Simulation summary

amorphous InGaZnO4, Zn atom (neighbours O at 1.96, 1.97, 1.97 and 2.08 Å; H at 1.73 Å; nearest metal Zn at 2.79 Å; 1.73 Å from the defect) at interstitial H (charge 0; as H on metal; nearest metals Zn at 1.7 Å, Zn at 1.8 Å, In at 2.4 Å, Zn at 2.5 Å and In at 3.2 Å)
functional: HSE06 on r2SCAN geometries
remark: a learned potential made the glass; this form is never the stable one in HSE06
net s spin on the atom (in its PAW sphere): -0.009 electrons
net p spin on the atom (in its PAW sphere): 0.001 electrons
net d spin on the atom (in its PAW sphere): 0.056 electrons

α-quartz SiO2 (space group P3221), defect pair of an O self-interstitial and a Ge dopant on a Si site (O_i–Ge_Si), charge -1, spin 1/2, about C1 symmetry, nucleus: Ge with 5 O at 1.76 to 1.91 Å, part of the defect, 1.91 Å from the atom with the most spin
functional: DD-PBE0 on HSE06 geometries
remark: the isotropic part lacks core polarization
isotropic ⁷³Ge hyperfine coupling a: 50.7 MHz
axial ⁷³Ge hyperfine coupling b (A∥ = a + 2b): 1.61 MHz